Relaxed structures from a DFT study of one O atom on free-standing monolayer h-BN with a four-atom hole (one N and its three neighbours)

They can include metastable forms, forms that only their symmetry keeps from distorting, and reference structures, such as a clean host or a free molecule. Many lattices were held, and may come from another functional. Learned potentials proposed many of the starting structures, and made any amorphous part.

A sheet (33 B, 35 N and 1 O atoms), relaxed in r2SCAN+rVV10:
69
Lattice="14.9898 0 0 -7.4949 12.9816 0 0 0 14" pbc="T T F"
N 4.972 0.011 6.732
N 10.011 0.011 6.734
B -0.003 7.145 6.736
N -0.003 8.614 6.715
N -2.518 8.653 6.738
N 2.512 8.653 6.738
B -1.257 9.359 6.714
B 1.251 9.359 6.714
N -1.273 10.813 6.703
N 1.267 10.813 6.703
N -3.842 10.909 6.726
N 3.836 10.909 6.726
B -0.003 11.529 6.71
B -2.54 11.555 6.713
B 2.534 11.555 6.713
N -0.003 12.976 6.734
N 2.396 0.232 6.753
N 12.588 0.233 6.754
B 6.238 0.723 6.753
B 8.746 0.723 6.754
B 3.731 0.771 6.755
B 11.253 0.771 6.756
N 1.4 1.826 6.783
N 13.583 1.825 6.783
N 3.804 2.182 6.786
N 6.257 2.167 6.798
N 8.727 2.167 6.799
N 11.179 2.182 6.787
B -0.003 2.376 6.777
B 2.519 2.774 6.791
B 12.465 2.774 6.792
B 5.027 2.902 6.808
B 7.492 2.895 6.824
B 9.956 2.902 6.81
N -0.003 4.036 6.768
N 2.484 4.233 6.797
N 12.5 4.233 6.799
N 5.002 4.338 6.838
N 9.982 4.338 6.841
B -1.219 4.892 6.773
B 1.213 4.892 6.772
B 3.729 5.011 6.817
B 11.255 5.011 6.82
N -1.238 6.392 6.753
N 1.232 6.392 6.752
N 3.736 6.469 6.81
N 11.248 6.469 6.813
B -2.487 7.176 6.766
B 2.481 7.176 6.764
B 4.984 7.22 6.848
N -5.009 8.681 6.825
N 5.003 8.68 6.823
B -3.78 9.427 6.759
B 3.774 9.427 6.758
B -5.15 11.715 6.775
B 5.143 11.715 6.776
N 7.492 4.342 6.87
B 6.244 5.067 6.874
B 8.739 5.067 6.876
N 6.241 6.511 6.907
N 8.743 6.511 6.909
B 9.999 7.22 6.851
B 6.255 9.4 6.918
B 8.729 9.4 6.918
N 6.287 10.851 6.871
N 8.696 10.851 6.87
B 7.492 7.232 6.951
N 7.492 8.677 7.012
O 7.492 11.517 7.297

A sheet (33 B, 35 N and 1 O atoms), relaxed in r2SCAN+rVV10:
69
Lattice="14.9898 0 0 -7.4949 12.9816 0 0 0 14" pbc="T T F"
N 4.926 0.02 6.641
N 2.298 0.276 6.622
B 3.678 0.774 6.645
N 1.388 1.853 6.62
N 13.611 1.875 6.601
B -0.005 2.451 6.604
B 2.509 2.799 6.644
B 12.487 2.823 6.607
N -0.007 4.067 6.586
N 2.48 4.257 6.638
N 9.99 4.32 6.633
N 12.497 4.266 6.578
B -1.226 4.926 6.571
B 1.204 4.912 6.6
B 8.742 5.048 6.65
B 11.246 5.026 6.595
N -1.262 6.419 6.56
N 1.21 6.399 6.581
N 8.735 6.493 6.634
N 11.226 6.482 6.579
B -2.518 7.201 6.563
B -0.027 7.163 6.563
B 2.46 7.161 6.605
B 9.975 7.228 6.596
N -0.045 8.629 6.56
N 2.468 8.618 6.588
N -2.567 8.68 6.561
N 9.942 8.691 6.58
B -1.306 9.378 6.565
B 1.212 9.355 6.576
B 8.688 9.403 6.61
B -3.842 9.458 6.573
N -1.349 10.831 6.584
N 1.202 10.811 6.589
N -3.976 10.943 6.588
N 8.429 10.851 6.603
B -0.064 11.532 6.607
B -2.64 11.569 6.603
B -5.375 11.753 6.606
N 12.935 0.485 6.715
B 6.222 0.717 6.667
B 8.788 0.705 6.704
B 11.397 0.752 6.733
N 8.749 2.149 6.694
N 3.784 2.186 6.668
N 6.251 2.16 6.689
N 11.229 2.163 6.663
B 5.017 2.897 6.684
B 7.499 2.877 6.689
B 9.985 2.878 6.665
N 4.996 4.335 6.689
N 7.492 4.326 6.68
B 3.731 5.031 6.665
B 6.24 5.057 6.688
N 3.741 6.493 6.664
N 6.235 6.503 6.694
B 7.484 7.209 6.666
B 5.004 7.259 6.702
N 7.488 8.644 6.666
N 5.043 8.743 6.745
B 3.731 9.344 6.707
B 6.35 9.495 6.733
N 6.887 10.961 6.715
B 2.462 11.542 6.708
N -0.002 12.976 6.666
N 2.598 12.978 6.747
N 3.647 10.761 6.791
B 5.864 12.04 6.85
O 4.739 11.391 7.44

A sheet (33 B, 35 N and 1 O atoms, net moment 2 μB), relaxed in r2SCAN+rVV10:
69
Lattice="14.9898 0 0 -7.4949 12.9816 0 0 0 14" pbc="T T F"
N 4.925 0.021 6.077
N 7.494 0.001 6.076
N 10.063 0.021 6.077
N 2.278 0.298 6.078
N 12.709 0.298 6.077
B 6.219 0.717 6.074
B 8.768 0.717 6.074
B 3.675 0.773 6.077
B 11.312 0.773 6.076
N 1.396 1.825 6.077
N 13.591 1.825 6.077
N 3.781 2.183 6.074
N 6.248 2.16 6.069
N 8.739 2.16 6.069
N 11.206 2.184 6.074
B -0.001 2.397 6.08
B 2.507 2.797 6.076
B 12.481 2.797 6.076
B 5.015 2.896 6.071
B 7.494 2.881 6.067
B 9.973 2.896 6.07
N -0.001 4.062 6.081
N 2.48 4.255 6.077
N 4.994 4.332 6.069
N 7.494 4.327 6.066
N 9.993 4.332 6.069
N 12.507 4.255 6.077
B -1.216 4.924 6.08
B 1.213 4.924 6.08
B 3.73 5.028 6.074
B 6.241 5.05 6.068
B 8.746 5.05 6.068
B 11.257 5.028 6.074
N -1.241 6.429 6.081
N 1.238 6.429 6.082
N 3.747 6.49 6.076
N 6.24 6.489 6.07
N 8.747 6.489 6.07
N 11.24 6.49 6.076
B -2.501 7.211 6.08
B -0.001 7.183 6.082
B 2.498 7.211 6.08
B 5.005 7.235 6.075
B 7.494 7.19 6.071
B 9.983 7.235 6.074
N 7.494 8.614 6.075
N -2.549 8.693 6.082
N -0.001 8.654 6.083
N 2.546 8.693 6.082
N 5.049 8.705 6.078
N 9.938 8.705 6.078
B -1.275 9.39 6.083
B 1.273 9.39 6.083
B 6.325 9.411 6.077
B 8.662 9.411 6.077
B -3.838 9.467 6.08
B 3.836 9.467 6.08
N -1.309 10.841 6.082
N 1.306 10.841 6.081
N 6.612 10.859 6.078
N 8.375 10.859 6.078
N -3.979 10.95 6.081
N 3.976 10.95 6.08
B -0.001 11.54 6.08
B -2.624 11.571 6.08
B 2.622 11.571 6.08
B -5.42 11.782 6.08
B 5.417 11.783 6.079
O 0.003 0.011 7.934

A sheet (33 B, 35 N and 1 O atoms, net moment 2 μB), relaxed in r2SCAN+rVV10:
69
Lattice="14.9898 0 0 -7.4949 12.9816 0 0 0 14" pbc="T T F"
N 4.986 0.007 6.974
N 7.495 0.001 6.968
N 10.004 0.008 6.982
N 2.476 0.074 6.998
N 12.514 0.079 7.007
B 3.723 0.746 6.982
B 6.241 0.723 6.967
B 8.748 0.724 6.971
B 11.266 0.749 6.991
N 1.305 2.138 7.006
N 13.68 2.134 7.013
N 3.778 2.178 6.978
N 6.252 2.166 6.965
N 8.736 2.166 6.97
N 11.209 2.179 6.987
B -0.002 2.673 7.011
B 2.512 2.849 6.995
B 12.476 2.85 7.003
B 5.008 2.891 6.976
B 7.494 2.885 6.972
B 9.979 2.892 6.983
N -0.002 4.24 7.012
N 2.501 4.315 7.002
N 5.001 4.335 6.99
N 7.494 4.333 6.988
N 9.986 4.336 6.996
N 12.487 4.315 7.009
B -1.241 4.997 7.013
B 1.239 4.996 7.01
B 3.744 5.041 7.002
B 6.244 5.046 6.998
B 8.743 5.046 7.001
B 11.244 5.041 7.008
N -3.749 6.494 7.017
N -1.245 6.468 7.014
N 1.244 6.468 7.012
N 3.748 6.495 7.013
N 6.244 6.495 7.016
N 8.745 6.495 7.019
B -2.493 7.207 7.015
B 0 7.198 7.011
B 2.493 7.208 7.013
B 4.993 7.214 7.019
B 7.494 7.19 7.024
B 9.996 7.214 7.022
N 7.495 8.643 7.035
N -2.511 8.666 7.013
N 0 8.652 7.004
N 2.512 8.668 7.013
N 5.009 8.672 7.027
N 9.981 8.671 7.028
B 8.727 9.35 7.032
B -3.76 9.406 7.017
B -1.252 9.381 7.002
B 1.253 9.381 7.003
B 3.761 9.409 7.018
B 6.263 9.351 7.032
N -1.262 10.824 6.989
N 1.264 10.824 6.991
N 6.3 10.814 7.032
N 8.691 10.812 7.03
N -3.804 10.856 7.009
N 3.807 10.859 7.012
B 0.001 11.541 6.982
O 7.497 11.52 7.03
B -2.523 11.554 6.99
B 2.524 11.556 6.994
B -5.059 11.66 7.013
B 5.063 11.663 7.017

A sheet (33 B, 35 N and 1 O atoms, net moment 2 μB), relaxed in r2SCAN+rVV10:
69
Lattice="14.9898 0 0 -7.4949 12.9816 0 0 0 14" pbc="T T F"
N 11.135 2.322 6.428
B 9.886 2.968 6.582
B 12.368 3.027 6.568
N -2.543 4.42 6.645
B 11.292 0.957 6.669
N 8.705 2.167 6.71
N 9.934 4.381 6.703
N 10.157 0.067 6.806
B 8.791 0.73 6.785
N 12.82 0.88 6.817
N 13.474 2.1 6.763
B -1.262 5.082 6.821
B 11.187 5.115 6.755
N 7.535 0.001 6.881
B 6.215 0.682 6.904
N 6.193 2.122 6.907
B -0.064 2.745 6.882
B 7.431 2.85 6.863
N -0.08 4.268 6.886
N -1.244 6.528 6.921
B 2.727 11.593 6.949
N -2.549 12.953 6.95
B 3.634 0.669 6.961
N 1.15 2.1 6.954
N 3.666 2.117 6.971
B 2.386 2.81 6.988
B 4.916 2.824 6.983
N 2.433 4.287 7.029
N 7.449 4.283 6.993
B 1.194 5.011 6.979
B 8.694 5.026 6.982
N -3.766 6.524 6.972
N 1.247 6.491 7.005
B -2.503 7.249 6.986
B 0.021 7.247 6.983
N 0.054 8.701 7.018
B -1.229 9.402 7.036
B 1.337 9.419 7.025
N -1.242 10.839 7.019
N 1.403 10.876 6.989
N 4.08 10.902 7.034
B -2.583 11.524 7.015
B 0.06 11.547 6.964
O 6.064 12.77 6.999
N -5.085 12.929 6.981
N 4.935 4.268 7.079
B 3.691 5.003 7.099
B 6.189 4.972 7.142
B 2.517 7.22 7.081
N -2.502 8.689 7.068
N 2.593 8.698 7.067
B -3.794 9.388 7.141
B 3.89 9.412 7.122
N -3.899 10.816 7.085
B 5.558 11.444 7.054
B -5.299 11.561 7.073
N 8.742 6.419 7.247
N 3.738 6.462 7.161
B 9.969 7.197 7.183
N 6.734 10.605 7.165
N 8.389 10.662 7.177
N 6.219 6.395 7.33
B 5 7.159 7.276
N 5.073 8.619 7.278
N 9.971 8.63 7.279
B 7.488 7.065 7.419
B 6.385 9.223 7.361
B 8.685 9.27 7.367
N 7.531 8.457 7.572
